HSEsol predicts that orthorhombic TiV6Mo5(0 1 0) surface [Cmmm] (d_slab = 6.5 Å) has a calculated band gap of 0.0 eV.

r2SCAN predicts that tetragonal SrPtGe3(1 0 0) surface [I4mm] (d_slab = 6.7 Å) has a calculated band gap of 0.0 eV. Experiment gives bulk SrPtGe3 (BaNiSn3 type, I4mm) a band gap of 0 eV (a metal, no gap).

HSE12s gives the (100) surface of Co2Pt2Ni3 [C2/m] (4.0 Å film) a calculated band gap of 0.0 eV.

PBEsol predicts that monoclinic FeRuPd6Ni4 [C2/m] (remark: doubtful: it relaxed to a cell whose proportions differ from the given one's by over 8%) has a calculated band gap of 0.0 eV.

HISS predicts that tetragonal ordered Cd0.5Hg0.5S(1 1 0) surface [I-42d] (d_slab = 4.1 Å) has a calculated band gap of 2.9 eV.

HSE06 gives monoclinic Cd2HgSe2Te(0 1 0) surface [Cm] (d_slab = 11.0 Å) a calculated band gap of 1.7 eV.

HSE06 predicts that tetragonal MoRu4Al3(1 0 0) surface [I4/mmm] (d_slab = 10.6 Å) has a calculated band gap of 0.0 eV.

sX-LDA predicts that trirutile Ta2VO6(1 0 0) surface (d_slab = 9.5 Å) (remark: not the ground state) has a calculated band gap of 1.6 eV.

HSE06 predicts that tetragonal YScAg4(1 1 0) surface [P4/mmm] (d_slab = 10.1 Å) has a calculated band gap of 0.0 eV.

HSE06 gives a (100) film of Ta4Cr (about 7 Å thick ({210} on the underlying cubic axes)) a calculated band gap of 0.0 eV.

HSE06 gives tetragonal ZrTi2C3(1 0 0) surface [I4/mmm] (d_slab = 9.4 Å) a calculated band gap of 0.0 eV.

r2SCAN gives tetragonal AgHg2AlSe4(1 0 0) surface [I-42m] (d_slab = 6.0 Å) a calculated band gap of 2.1 eV.